crystal, space group, system, theory, remark, result
Cr2B, I4/mcm, -, MVS, -, density of states N(E) averaged over approximately EF ± 0.2 eV 0.854 states/eV per atom
CuTa5 (1 1 0), C2/m, 6.4-Å-thick slab, HSE12s, -, density of states N(E) averaged over approximately EF ± 0.2 eV 0.802 states/eV per atom
GaPtMg2Sr (1 0 0), I4mm, 4.4-Å-thick slab, MVS, doubtful, density of states N(E) averaged over approximately EF ± 0.2 eV 0.428 states/eV per atom
Au8Ir (1 1 0), I4/mmm, 12.2-Å-thick slab, LDA, -, density of states N(E) averaged over approximately EF ± 0.2 eV 0.528 states/eV per atom
Ti2IrGe2, P4/mnc, "(100) surface, 6.4 Å film", SOGGA, -, density of states N(E) averaged over approximately EF ± 0.2 eV 0.691 states/eV per atom
Zn2Ag2La, I4/mmm, -, v2-sregTM, -, density of states N(E) averaged over approximately EF ± 0.2 eV 0.754 states/eV per atom
InCuPd2 (11-20), P3m1, 7.3-Å-thick slab, HSE06, -, density of states N(E) averaged over approximately EF ± 0.2 eV 0.363 states/eV per atom
Ni3Si4 (0 1 0), C2/m, 3.6-Å-thick slab, AM05, -, density of states N(E) averaged over approximately EF ± 0.2 eV 0.424 states/eV per atom
Al2Co3Ti (1 1 0), P4/mmm, 8.2-Å-thick slab, LDA, -, density of states N(E) averaged over approximately EF ± 0.2 eV 0.595 states/eV per atom; largest atomic spin magnetic moment 0.002 μ_B
Zn6CuHf2 (0001), P-3m1, 11.1-Å-thick slab, r²SCAN+D3(BJ)-ATM+SOC, -, density of states N(E) averaged over approximately EF ± 0.2 eV 0.788 states/eV per atom
Sn2Se3 (10-11), R-3c, 8.7-Å-thick slab, r²SCAN, -, density of states N(E) averaged over approximately EF ± 0.2 eV 0.444 states/eV per atom
Ru2CsAs2 (1 0 1), I4/mmm, 11.6-Å-thick slab, HSE06, -, density of states N(E) averaged over approximately EF ± 0.2 eV 0.453 states/eV per atom
CaYPt2, P4/mmm, "(110) surface, 7.3 Å film", MS-PBEl, doubtful, density of states N(E) averaged over approximately EF ± 0.2 eV 0.565 states/eV per atom
Al6Au2Pd (1 0 0), Immm, 8.5-Å-thick slab, HSE06, -, density of states N(E) averaged over approximately EF ± 0.2 eV 0.368 states/eV per atom
CoAg3Cu2, P3m1, "(11-20) surface, 8.2 Å film", PBEsol, -, density of states N(E) averaged over approximately EF ± 0.2 eV 0.600 states/eV per atom; spin polarisation near the Fermi level -38.43 %; largest atomic spin magnetic moment 1.817 μ_B
Zn4AuPd3, P4/mmm, -, vdW-DF2, -, density of states N(E) averaged over approximately EF ± 0.2 eV 0.290 states/eV per atom
Ga2Ru2Sc (1 0 0), P4/mbm, 10.6-Å-thick slab, PBEsol, -, density of states N(E) averaged over approximately EF ± 0.2 eV 0.601 states/eV per atom
Sc4RhAu2Ag, R-3m, "(10-10) surface, 4.1 Å film", PBEsol, doubtful, density of states N(E) averaged over approximately EF ± 0.2 eV 1.138 states/eV per atom
NiIr (10-10), R-3m, 6.1-Å-thick slab, rev-vdW-DF2, -, density of states N(E) averaged over approximately EF ± 0.2 eV 1.728 states/eV per atom
NiAs-type NbS, P63/mmc, -, SG4, -, density of states N(E) averaged over approximately EF ± 0.2 eV 0.677 states/eV per atom; mean carrier speed at the Fermi energy 5.353 10⁵ m/s
CuMnZr2, P4/mmm, -, HSE06, -, density of states N(E) averaged over approximately EF ± 0.2 eV 0.690 states/eV per atom; mean carrier speed at the Fermi energy 4.261 10⁵ m/s
Ba2LaAg6, -, "(10-10) film, about 7 Å thick ({11-20} on the underlying hexagonal axes)", WC, doubtful, density of states N(E) averaged over approximately EF ± 0.2 eV 0.704 states/eV per atom
In3NiPd (10-10), P-3m1, 15.4-Å-thick slab, PBEsol, -, density of states N(E) averaged over approximately EF ± 0.2 eV 0.408 states/eV per atom
MgHf2Ir3, P4/mmm, "(101) surface, 6.0 Å film", HSE06, -, density of states N(E) averaged over approximately EF ± 0.2 eV 0.478 states/eV per atom